Calculated properties

formula & space group & case & theory & remark & result \\
\hline
wurtzite-type GaN with boron substituted on 12.5% of the cation sites & - & fully relaxed, single Ga₄₂B₆N₄₈ SQS, single domain & r²SCAN+rVV10 & not checked against measurements & stiffness matrix element C11 391 GPa; stiffness matrix element C12 141 GPa; stiffness matrix element C13 108 GPa; stiffness matrix element C33 414 GPa; stiffness matrix element C44 107 GPa \\
ruthenium–CH₃C(O)CC(CH₃)O fragment on the Al-terminated RuAl(100) surface & - & - & optB88-vdW//rev-vdW-DF2 & the same calculation in rev-vdW-DF2 missed its lab check & energy of formation from Ru(s), CH₄(g), H₂O(g) and H₂(g) 4.50 eV \\
silicon oxycarbide (amorphous, 9 at% C, 0 at% H, model formula Si₄₂C₁₀O₆₄) & - & one Ne atom & r²SCAN on r²SCAN+rVV10 geometries & not checked against measurements; the glass is a bond-switching model & solution energy at the most stable site (relative to the free gas, negative if bound, median of 5 cells) -0.06 eV \\
GaN & - & substitutional cadmium impurity at the gallium site, defect charge -1, conc. 1E20 cm-3, w/o free-carrier scattering, directional avg. & PBEsol (partly with r²SCAN force constants) + T-matrix and Boltzmann transport & the same calculation in r2SCAN missed its lab check on dopants that give free carriers & κ_lat at 300 K with the defects modeled as pure mass disorder 166 W m⁻¹ K⁻¹ \\
GaP & - & substitutional hydrogen impurity at the phosphorus site & HSE06 hybrid DFT & - & dNN(H–Ga) at q = +2 1.65 Å; hydrogen displacement from the lattice site in the +2 charge state 0.66 Å; dNN(H–Ga) at q = 0 1.55 Å; hydrogen displacement from the lattice site in the 0 charge state 0.96 Å; dNN(H–Ga) at q = -1 1.77 Å; hydrogen displacement from the lattice site in the -1 charge state 1.13 Å \\
4H-SiC & - & defect pair of a substitutional phosphorus impurity at the silicon site and the nitrogen interstitial, 4H polytype, charge 0, on the Si site with 4 C at 1.89 to 1.90 Å, atom: C with 1 N at 1.42 Å and 3 Si at 1.84 to 1.85 Å, 1.4 Å from the defect & r²SCAN ΔSCF & such values missed their lab check & C 1s binding energy shift with respect to the corresponding site in the pristine bulk 0.35 eV; C 1s core-level binding energy shift relative to the average over C sites in the perfect crystal 0.37 eV; C 1s BE shift due to initial-state effects, relative to the same lattice site in the pristine bulk 0.20 eV; final-state contribution to the C 1s core-level shift relative to the same site in the perfect crystal 0.15 eV \\
gas-phase ion-pair formation e⁻ + nPrOH → CH3CH2CH2O⁺ (rearranged) + H⁻ + e⁻ & - & parent molecule: 1-propanol & CCSD(T)//ωB97X-D3(BJ) & not checked against measurements & Eth (thermochemical, 0 K) 9.85 eV \\
(La, H) co-doped anatase TiO₂ (1 La_Ti + 1 H_i in 8 f.u.) & - & most stable configuration found, cell and ions fully relaxed, P1 symmetry, ideal anatase axes (a ≤ b), single-domain response at fixed strain, T = 0 K & DFT (PBEsol) & the same calculation in r2SCAN+rVV10 missed its lab check; the cell is polar, so this may be a frozen ferroelectric's response & smallest principal static dielectric constant εs,min 27.6; median eigenvalue of the static permittivity tensor εs 37.5; static relative permittivity εr (maximum principal value) 68.0 \\
LiNi2Si & Fm-3m & - & RPBE + Boltzmann transport with electron-phonon scattering & the same calculation in r2SCAN missed its lab check on Hall coefficients for a constant mean free path & ordinary RH (295 K, B → 0) 0.710 ×10⁻¹⁰ m³/C; phonon-limited Hall mobility μH at 295 K 10 cm²/(V s) \\
low-density a-InGaZnO₄ (ρ = 4.75 g/cm³) & - & O atom (bonded to 1 In, 1 Ga and 2 Zn; 2.91 Å from the defect) at an O vacancy holding two H (charge 0; as two H on metals; the missing O was bonded to 2 In and 1 Zn; nearest metals In at 2.1 Å, In at 2.5 Å, Zn at 2.5 Å, Zn at 2.6 Å and Zn at 3.7 Å) & r2SCAN meta-GGA & such values missed their lab check; a learned potential made the glass & NQCC C_Q for ¹⁷O 3.01 MHz; electric field gradient asymmetry parameter 0.67 \\
reaction HI* → H* + I* on Al-terminated θ-CuAl2(001) precovered with 13.7 O per nm² & - & 1.46 nm² of surface per periodic cell & harmonic transition-state theory on rev-vdW-DF2 & this method missed its lab check on clean surfaces' barriers; the surface itself rearranges; the layer rearranges into a lower form than its reference; an adsorbed state may be short-lived; the layer has a lower arrangement that the search missed; the barrier may be far too high, as the path may not begin at the reactant's lowest pose; the saddle has no imaginary mode on a rigid slab; counts from the reactant's rearranged layer; the top may be too high, as its layer is in a higher form than the reactant's; may include a further rebuilding of the surface; the saddle is mainly another motion than the bond's breaking & log₁₀ of the forward rate constant kf (s⁻¹) at 200 °C 2.2; log₁₀ of the forward rate constant kf (s⁻¹) at 300 °C 3.9; log₁₀ of the forward rate constant kf (s⁻¹) at 400 °C 5.1 \\
Ru(0001), with a quarter layer of O in hcp hollows (2×2) & - & B atom (in B2H5; bonded to 3 H and B, and to 2 Ru of the surface; one of 2 alike) of reacted B2H6 (split into B2H5 (on Ru) and H (on Ru)), coverage 0.99 per nm² & PBEsol ΔSCF on r²SCAN+rVV10 geometries & not checked against measurements; other products may be lower & work-function-corrected B 1s BE shift (adsorbate-free surface Φ added) relative to B bonded to 4 H and B in gas-phase B₂H₆ -2.73 eV \\
gaseous RuCpEt⁻ & - & doublet, anion of: (cyclopentadienyl)(ethyl)ruthenium & ωB97M-V//ωB97X-D3(BJ) & - & electronic energy of the quartet relative to the doublet 0.53 eV \\
SiO2 & P3121 & α-quartz structure, in shear on (01-11) along [-12-1-3], other stresses relaxed & r2SCAN meta-GGA & the indices depend on the axes' setting, which may be turned 180° about c from the usual one & shortest Si–O bond length at peak stress among bonds present in the unstrained crystal 1.6 Å; d_max(Si–O) at peak stress over pairs that are neighbors at zero strain 1.66 Å \\
the reaction Co(CO)* → Co* + CO* on Si-terminated CoSi2(111) precovered with 16.1 Si per nm² & - & 1.12 nm² cell & r²SCAN+rVV10//rev-vdW-DF2 & the same calculation in rev-vdW-DF2 missed its lab check on clean surfaces' barriers; the saddle has no imaginary mode on a rigid slab & ETS − EIS, with the adsorbed reactant as initial state 1.88 eV; reverse activation barrier from the separately adsorbed products 0.03 eV; ΔETS relative to the clean surface (gas-phase reference for both) 0.86 eV \\
a-In₂O₃ & - & O atom (neighbours In at 2.10 Å (which has 5 O), In at 2.17 Å (5 O), In at 2.27 Å (5 O), In at 2.39 Å (6 O); 2.72 Å from the defect) at an O vacancy (charge 0; the missing O was bonded to 4 In; nearest metals In at 2.0 Å, In at 2.0 Å, In at 2.4 Å, In at 2.7 Å and In at 4.0 Å), broadening = 1 eV, energy calibrated to expt. ZnO peak & LAK with a full core hole on r²SCAN geometries & such values missed their lab check; a learned potential made the glass; it may ionize in a larger cell & O K-edge onset energy (σ = 0.25 Mb) 531.34 eV; O K-edge XAS centroid (528–548 eV) 537.96 eV; O K-edge XANES peak energy (peak 1 of 3) 533.4 eV; O K-edge absorption peak energy (2nd of 3 peaks) 538.0 eV; O K-edge XANES peak position (peak 3 of 3) 544.8 eV \\
TS for the homogeneous vapor-phase exchange of ligands that converts MoOCl₃ and SiH₂I₂ into MoOCl₂I and SiH₂ClI & - & doublet pathway & ωB97X-D3(BJ) & - & breaking molybdenum–chlorine bond distance 2.45 Å; Mayer bond order of the breaking Mo–Cl bond 0.61; breaking silicon–iodine bond distance 2.74 Å; Mayer bond order of the breaking Si–I bond 0.61; forming Mo–I bond length 2.68 Å; Mayer bond order between the bond-forming Mo and I atoms 0.82 \\
F adatom on the Rh(111) surface with an initial AlF areal density of 9.9 nm⁻² & - & 1.01 nm² of surface per periodic cell & RPBE//rev-vdW-DF2 & the same calculation in rev-vdW-DF2 missed its lab check on clean surfaces; the layer rearranges into a higher form than its reference, and a lower one may exist & adsorbate binding energy (negative = attractive) -1.67 eV; adsorption energy relative to that on the clean surface (positive = destabilized) 1.56 eV \\
loss of one H atom from adsorbed CH₃CCHCCH₂ to the Al/Rh-terminated RhAl(110) surface, leaving CH₂CCHCCH₂* and H* & - & - & harmonic transition-state theory on RPBE//rev-vdW-DF2 & - & log₁₀ of the forward rate constant kf (s⁻¹) at 200 °C 8.8; log₁₀ of the forward rate constant kf (s⁻¹) at 300 °C 9.5; log₁₀ of the forward rate constant kf (s⁻¹) at 400 °C 10.0; 300 °C reverse rate constant per site at unit coverages, log10(k/s⁻¹) 8.6 \\
gaseous RhF(NH2) & - & name: amidofluororhodium & ωB97M-V//ωB97X-D3(BJ) & not checked against measurements; a ground state's spin is unsure & adiabatic IP 9.16 eV; electron affinity at the fixed neutral geometry 1.82 eV; adiabatic electron affinity (AEA) 1.97 eV \\
ordered Hf₀.₅Zr₀.₅O₂ & Pc & defect pair of a substitutional fluorine impurity at the oxygen site and a vacancy on the oxygen sublattice, atomically ordered alloy, global-minimum geometry for each charge state q & r2SCAN meta-GGA & not checked against measurements & (+/0) CTL above the VBM 4.08 eV; dε(+1/0)/dP, referenced to the VBM 9 meV/GPa; linear pressure coefficient of E_CBM − ε(+1/0) 4 meV/GPa \\
isolated system of one neutral scandium atom and one neutral osmium atom & - & state: lowest found, energy reference: free atoms & scalar-relativistic r²SCAN & not checked against measurements; lacks spin-orbit coupling, which matters here & E_int at R = 1.6 Å 0.139 eV; E_int at R = 1.8 Å -3.272 eV; E_int at R = 2 Å -4.430 eV \\
(2×2)-O_fcc/Ir(111) at θ_O = 0.25 & - & surface Ir atom (bonded to 9 Ir, and to C of the adsorbate; 1.1 Å below the adsorbate-free surface's top heavy atom) beside the adsorbed product of the step RuCp2 → C10H9Ru* + H* (RuCp2 dissociates at a C-H bond of a ring), θ = 0.98 nm⁻² & RPBE ΔSCF on r²SCAN+rVV10 geometries & its lab check passed, but had no case like this; the product may have lower forms & Fermi-referenced Ir 4f7/2 XPS binding energy calibrated to a single measured peak 60.47 eV; Ir 4f7/2 BE shift from the substrate signal -0.33 eV \\
Al₂O₃ on In₀.₅Ga₀.₅As(001) with cation termination & - & mean line of the regular As atoms inside the In0.5Ga0.5As in a stack & HSE06 ΔSCF & one small model of the interface; the alloy is an ordered stand-in & As 3d binding-energy shift from gaseous AsH₃, with the solid referenced to the VBM of In₀.₅Ga₀.₅As and the gas to the vacuum level -8.45 eV \\